First-principles data

tetragonal Li$_{2}$MgBi in P4/mmm by RPBE (remark: doubtful: the cell and its end members may not have kept one structure) → mixing energy relative to LiBi and LiMg in the P4/mmm structure -116.1 meV per atom